CoNiGe2 (space group Pmc21) by r²SCAN => calculated band gap 0.00 eV